Calculated properties

Within DFT-r2SCAN, a Ti-for-Hf substitution in Cu3Au-type HfIr3 (1 in 8) is found to have an a of 3.933 Å, an average bond length at the dopant site (12 nearest neighbors) of 2.746 Å and an atomic volume change ΔΩ/Ω_0 of -0.761 %.
Within rev-vdW-DF2, tetragonal MgPbO2 (#99) is found to have an a of 3.992 Å, a length of lattice vector c of 4.400 Å, a ρ_calc of 6.239 g/cm³, an average nearest-neighbor distance of 2.104 Å and a mean interlayer distance of 4.400 Å.
Within DFT-PBE, tetragonal LiGdOS (#129) (under -0.5% of biaxial strain in the (001) plane (on the ordered crystal's own axes)) is found to have an a of 3.860 Å and a length of lattice vector c of 8.653 Å.
tetragonal Ti3W2Al11 (#99) was studied in DFT-PBEsol, where its a equals 3.842 Å and its length of lattice vector c equals 16.47 Å.
Within DFT-PBE, a W-for-Nb substitution in rhombohedral Li2TaNbO6 (#146) (1 in 4) is found to have an a of 5.192 Å, a length of lattice vector c of 13.90 Å, an average bond length at the dopant site (6 nearest neighbors) of 1.961 Å and an atomic volume change ΔΩ/Ω_0 of -0.265 %.
Within DFT-PBE, orthorhombic hafnium orthosilicate (#65) is found to have an a of 6.371 Å, a b of 6.563 Å and a length of lattice vector c of 2.971 Å.
Within DFT-PBEsol, a P-for-S substitution in pyrite iron disulphide (#205) (6.25% P) is found to have an a of 5.351 Å, an average bond length at the dopant site (4 nearest neighbors) of 2.225 Å and an atomic volume change ΔΩ/Ω_0 of 0.578 %.
tetragonal magnesium orthogermanate (#122) was studied in DFT-PBEsol, where its a equals 7.106 Å, its length of lattice vector c equals 6.697 Å, its ρ_calc equals 3.638 g/cm³, its average nearest-neighbor distance equals 1.825 Å and its average distance from Ge to its 4 nearest neighbors equals 1.767 Å. As measured, Mg2GeO4 (orthorhombic, Pnma) has a density of 4.02 g/cm³.